{"compound": "Ag2BiSbSe4", "space_group": "Imma, no. 74", "system": "(110) face, film thickness 14.3 Å", "method": "DFT-HSE06", "mean distance to the nearest neighbour [Å]": 2.735, "distance between the film's outermost nuclei [Å]": 11.72, "shortest distance between two atoms [Å]": 2.602}
{"compound": "BaSrTi2O6", "space_group": "Fm-3m, no. 225", "method": "WC", "remark": "doubtful: it includes the strain energy of another functional's geometry", "energy of mixing from SrTiO3 and BaTiO3 in the Pm-3m structure [meV/atom]": 6.222}
{"compound": "TaMo", "system": "(001) film, t_film ≈ 11 Å, surface ∥ parent {110}_cubic, outermost Ta → W", "method": "DFT-r2SCAN", "density of states within about 0.2 eV of the Fermi level [states/eV per atom]": 0.554}
{"compound": "Ir2Co5", "space_group": "R-3m, no. 166", "method": "PBEsol+DMFT", "largest lasting moment of a d shell in the paramagnet [μB]": 0.817, "largest instantaneous moment of a d shell [μB]": 1.642}
{"compound": "Pt3Si", "space_group": "Pnma, no. 62", "system": "(100) face, film thickness 13.8 Å", "method": "BEEF-vdW", "density of states within about 0.2 eV of the Fermi level [states/eV per atom]": 0.424}
{"compound": "Fr2KAlCl6", "space_group": "Fm-3m, no. 225", "system": "Cs dopant on a K site (Cs_{K}), 1/4 substitution", "method": "DFT-r2SCAN", "substitution energy [eV]": 0.45}
{"compound": "CaMgP2Se6", "space_group": "R3", "method": "rev-vdW-DF2", "volume [Å³ per atom]": 25.3}
{"compound": "MgIn2Po4", "space_group": "I-42m, no. 121", "system": "(101) face, film thickness 11.4 Å", "method": "DFT-HSE06", "electron affinity [eV]": 4.18}
{"compound": "CaCu2Sb2O4Se2", "space_group": "I4/mmm, no. 139", "system": "neutral Cu antisite on the Sb site (Cu_{Sb}), supercell size: 44 atoms", "method": "r2SCAN+D3(BJ)", "mean outward shift of the defect site's first shell of neighbours [Å]": -0.021, "largest shift of a host atom [Å]": 0.024}
{"compound": "TaS2H", "space_group": "R3m, no. 160", "system": "sheet, 2-layer slab", "method": "TASK", "electron affinity [eV]": 3.78}
{"compound": "In2PSb", "space_group": "C2, no. 5", "system": "(100) face, film thickness 4.4 Å", "method": "DFT (LDA)", "ionization potential [eV]": 5.25}
{"compound": "BaSrBiAt", "space_group": "R3m, no. 160", "method": "sX-LDA", "calculated smallest direct gap [eV]": 1.037, "hole mass (harmonic mean over directions) [m_e]": 0.391}
{"compound": "SrRh2Ga2", "space_group": "I4/mmm", "method": "DFT-HSE06", "density of states within about 0.2 eV of the Fermi level [states/eV per atom]": 0.222}
{"compound": "YFe2GeP", "space_group": "I4mm, no. 107", "system": "neutral Ge antisite on the P site (Ge_{P}), 25-atom cell, μi = μi(pure element)", "method": "DFT-r2SCAN", "formation energy [eV]": 1.69}
{"compound": "Ga5As2Sb3", "space_group": "I-4m2, no. 119", "method": "DFT-r2SCAN", "calculated widest gap near the Fermi level [eV]": 0.384, "calculated gap between filled and empty levels [eV]": 0.384}
{"compound": "VO2", "space_group": "Cmcm, no. 63", "system": "(010) face, film thickness 10.4 Å", "method": "DFT-PBEsol", "work function [eV]": 3.62, "measured": "VO2 (P21/c): work function = 4.81 eV"}